DFT results

1. K2TlVS4 (I-42m), start: HSE06: derived from G0W0 from HSE06 widening of HSE06's gap by G0W0 0.59 eV